DFT results

Calculations on Cr3Si-type OsMo₃ with PBEsol yield a DOS within ~0.4 eV of E_F of 0.956 states/eV per atom.

Calculations on B2 AlIr (Pm3̄m) with TPSS (remark: doubtful) yield a DOS within ~0.4 eV of E_F of 0.255 states/eV per atom.

Calculations on tetragonal Sn₂Ag₃Ni₃ (P4̄m2) with r2SCAN yield a DOS within ~0.4 eV of E_F of 0.508 states/eV per atom.

With LDA, we obtain for the Nb_{Zr} defect (site 1 of 2) in orthorhombic Tl₂Zr₃Mg₃ (Amm2) (doped with 8.33% niobium) a DOS within ~0.4 eV of E_F of 0.699 states/eV per atom.

Calculations on the Hf_{Ta} (q = 0) defect (site 1 of 2) in monoclinic NbTa₂Hf₂C₅ (Cm) (calculated in a cell of 30 atoms) with PBE (remark: doubtful: it relaxed to a cell whose proportions differ from the given one's by over 8%) yield a DOS within ~0.4 eV of E_F of 0.272 states/eV per atom.

With r2SCAN, we obtain for the V_{Ni} (q = 0) defect in tetragonal Ni₄AlLiSe₈ (I4̄m2) (calculated in a cell of 28 atoms) a DOS within ~0.4 eV of E_F of 0.625 states/eV per atom.

Calculations on the Cl_{O} defect (next to 1 Ta and 2 V) in orthorhombic VTaO₄ (Cmmm) (doped with 25% chlorine) with PBEsol yield a DOS within ~0.4 eV of E_F of 0.434 states/eV per atom, a spin polarisation in the vicinity of the Fermi level of 62.94 %, a total spin moment per cell of 2.928 Bohr magnetons and a maximum atom-resolved spin moment of 1.801 Bohr magnetons.

With PBEsol, we obtain for Ba substituting for Th in ThWB4 (Cmmm) (1 in 4) a DOS within ~0.4 eV of E_F of 0.237 states/eV per atom.

With PBE, we obtain for tetragonal BiPdHf (I4mm) a DOS within ~0.4 eV of E_F of 0.534 states/eV per atom.

With r2SCAN, we obtain for vanadium at the Ti position in rhombohedral ordered Hf₀.₅Ti₀.₅Si (R3̄m) (site fraction 1/8) a DOS within ~0.4 eV of E_F of 0.276 states/eV per atom.

Calculations on orthorhombic ReMoW₂S₈ (Pmm2) with PBE+D3(BJ) yield a DOS within ~0.4 eV of E_F of 0.231 states/eV per atom.

Calculations on a neutral Si vacancy (next to 4 Ge) in GeSi2C2Sn (P3m1) (36-atom cell) with PBE yield a DOS within ~0.4 eV of E_F of 0.115 states/eV per atom.

Calculations on Sb substituting for Si (site 5 of 5) in Si7C (Amm2) (1 in 28) with PW91 (remark: doubtful) yield a DOS within ~0.4 eV of E_F of 0.140 states/eV per atom.

Calculations on C15 HfV2 (Fd-3m) with rSCAN yield a DOS within ~0.4 eV of E_F of 2.100 states/eV per atom.

Calculations on TiWAl6 (P4/mmm) with r2SCAN yield a DOS within ~0.4 eV of E_F of 0.284 states/eV per atom.

With r2SCAN, we obtain for In substituting for Si in WGeSi (I4mm) (11.1% In) a DOS within ~0.4 eV of E_F of 0.214 states/eV per atom.